Simulation summary

Compound  Symmetry  Case  Theory  Remark  O-N-O angle [°]
bixbyite In2O3  Ia-3  N on O's site next to a vacancy of In, charge +2, C1 symmetry, atom: the defect's N, with 2 O as neighbours  r2SCAN  the defect has a further local mode, which wasn't calculated  115